In3AlO4 (space group Amm2, orthorhombic) by HSE (remark: doubtful) → directionally averaged hole effective mass (harmonic mean) 0.859 m_0
Zn3MgSi2O8 (space group Imm2, orthorhombic) by HSE → unit-cell edge length a 5.626 Å, lattice constant b 5.764 Å, unit cell dimension c 8.440 Å
WTa3Ca3N7Cl (space group R3m, rhombohedral), distant dopant pair by r²SCAN → DOS within ~0.4 eV of EF 0.260 states/eV per atom
NiTa5 (space group Cmmm, orthorhombic) by r2SCAN+rVV10 → DOS within ~0.4 eV of EF 1.015 states/eV per atom
PtIrGe2(001) (space group P2_1/m, monoclinic), film 12.4 angstroms in thickness by PET-OMat-S (machine-learned potential) → surface energy σ 1.15 J/m²
AuCaBaO2Cl (space group P2/m, monoclinic) by r2SCAN+D3(BJ) → computed band gap 2.60 eV
VB2 (space group P-3m1) by r²SCAN → unit-cell edge length a 2.985 Å, unit cell dimension c 3.013 Å
In2Al3P2As3 (space group C2), (100) surface, 18.2 Å film by GGA-PBEsol → CBM depth below vacuum 3.74 eV